monoclinic AgIr₄S₈ (space group C2/m) was studied in r2SCAN, where its imaginary part of the interband dielectric function at 3 eV equals 11 and its imaginary part of the interband dielectric function at 5 eV equals 9.4. tetragonal Sc₅Zn₄Ga (space group P4/mmm) was studied in r2SCAN, where its imaginary part of the interband dielectric function at 0.5 eV equals 10, its imaginary part of the interband dielectric function at 0.75 eV equals 4.0, its imaginary part of the interband dielectric function at 1 eV equals 7.4, its imaginary part of the interband dielectric function at 1.25 eV equals 20, its imaginary part of the interband dielectric function at 1.5 eV equals 26 and its imaginary part of the interband dielectric function at 2 eV equals 20. trigonal CaYPt₂Ga₂ (space group P3̄m1) was studied in r2SCAN, where its imaginary part of the interband dielectric function at 3 eV equals 8.3 and its imaginary part of the interband dielectric function at 5 eV equals 6.3. ZrAsH (space group P-6m2) was studied in r2SCAN, where its imaginary part of the interband dielectric function at 0.5 eV equals 6.2, its imaginary part of the interband dielectric function at 0.75 eV equals 5.5, its imaginary part of the interband dielectric function at 1 eV equals 5.4, its imaginary part of the interband dielectric function at 1.25 eV equals 6.9, its imaginary part of the interband dielectric function at 1.5 eV equals 9.6 and its imaginary part of the interband dielectric function at 2 eV equals 14. Within r2SCAN, orthorhombic La₃Pd₂Pt₂Ge₄ (space group Immm) is found to have an imaginary part of the interband dielectric function at 3 eV of 9.4 and an imaginary part of the interband dielectric function at 5 eV of 8.6. orthorhombic Ni₄PdPt (space group Pmmm) was studied in r2SCAN, where its imaginary part of the interband dielectric function at 0.5 eV equals 82, its imaginary part of the interband dielectric function at 0.75 eV equals 45, its imaginary part of the interband dielectric function at 1 eV equals 38, its imaginary part of the interband dielectric function at 1.25 eV equals 38, its imaginary part of the interband dielectric function at 1.5 eV equals 34 and its imaginary part of the interband dielectric function at 2 eV equals 21. orthorhombic Y₃Pd₄Ge₄ (space group Immm) was studied in r2SCAN, where its imaginary part of the interband dielectric function at 0.5 eV equals 63, its imaginary part of the interband dielectric function at 0.75 eV equals 45, its imaginary part of the interband dielectric function at 1 eV equals 28, its imaginary part of the interband dielectric function at 1.25 eV equals 19, its imaginary part of the interband dielectric function at 1.5 eV equals 13 and its imaginary part of the interband dielectric function at 2 eV equals 9.4. Within r²SCAN+rVV10, Ba2MgPt3Sb4 (space group P-4m2) is found to have an imaginary part of the interband dielectric function at 3 eV of 10 and an imaginary part of the interband dielectric function at 5 eV of 7.5. triclinic Mg₂Ga₇Al₂ (space group P1̄) was studied in r2SCAN, where its imaginary part of the interband dielectric function at 3 eV equals 14 and its imaginary part of the interband dielectric function at 5 eV equals 2.6. Within r2SCAN, monoclinic CuZnAl (space group P2₁/m) is found to have an imaginary part of the interband dielectric function at 0.5 eV of 131, an imaginary part of the interband dielectric function at 0.75 eV of 94, an imaginary part of the interband dielectric function at 1 eV of 65, an imaginary part of the interband dielectric function at 1.25 eV of 41, an imaginary part of the interband dielectric function at 1.5 eV of 40 and an imaginary part of the interband dielectric function at 2 eV of 41. tetragonal AgIn₂Se₄ (space group P4̄2m) was studied in r²SCAN+rVV10, where its imaginary part of the interband dielectric function at 0.5 eV equals 6.4, its imaginary part of the interband dielectric function at 0.75 eV equals 3.4, its imaginary part of the interband dielectric function at 1 eV equals 2.8, its imaginary part of the interband dielectric function at 1.25 eV equals 2.4, its imaginary part of the interband dielectric function at 1.5 eV equals 2.0 and its imaginary part of the interband dielectric function at 2 eV equals 1.1. orthorhombic Y₅Si₂As₂ (space group Cmce) was studied in r2SCAN, where its imaginary part of the interband dielectric function at 3 eV equals 10 and its imaginary part of the interband dielectric function at 5 eV equals 10.